Calculated properties

crystal & symmetry & functional & result \\
\hline
orthorhombic TaFeB$_{4}$ & Cmmm, No. 65 & r2SCAN & maximum atomic magnetic moment μ$_{max}$ 0.72 μ_B; μ$_{0M}$ 0.18 T; magnitude of the spin polarization at the Fermi level 26 %; energy by which FM order is favored over the best competing order 6 meV per magnetic atom \\
Sc2C & P-3m1 & r2SCAN & maximum atomic magnetic moment μ$_{max}$ 0.06 μ_B; magnitude of the spin polarization at the Fermi level 43 % \\
As1 F5 Mn1 Sr3 & R3m & r2SCAN+U & maximum atomic magnetic moment μ$_{max}$ 3.99 μ_B; μ$_{0M}$ 0.00 T; energy by which FM order is favored over the best competing order -84 meV per magnetic atom \\
ScMgCo4 & F-43m & r2SCAN & maximum atomic magnetic moment μ$_{max}$ 1.75 μ_B; μ$_{0M}$ 0.81 T; magnitude of the spin polarization at the Fermi level 62 %; energy by which FM order is favored over the best competing order 86 meV per magnetic atom \\
cubic Rb$_{2}$MnBr$_{6}$ & Fm-3m, No. 225 & r2SCAN & maximum atomic magnetic moment μ$_{max}$ 3.18 μ_B; μ$_{0M}$ 0.00 T; energy by which FM order is favored over the best competing order -4 meV per magnetic atom \\
hexagonal BaBeCoO$_{4}$ & P6$_{3}$, No. 173 & r2SCAN+U & maximum atomic magnetic moment μ$_{max}$ 2.99 μ_B; μ$_{0M}$ 0.00 T; energy by which FM order is favored over the best competing order -21 meV per magnetic atom \\
cubic V$_{3}$NiH$_{8}$ & Pm-3m, No. 221 & r2SCAN & maximum atomic magnetic moment μ$_{max}$ 1.33 μ_B; μ$_{0M}$ 0.26 T; magnitude of the spin polarization at the Fermi level 29 %; energy by which FM order is favored over the best competing order -192 meV per magnetic atom \\
orthorhombic V$_{4}$O$_{9}$(OH) & Aem2, No. 39 & r2SCAN+U & maximum atomic magnetic moment μ$_{max}$ 0.65 μ_B; μ$_{0M}$ 0.00 T; energy by which FM order is favored over the best competing order -16 meV per magnetic atom \\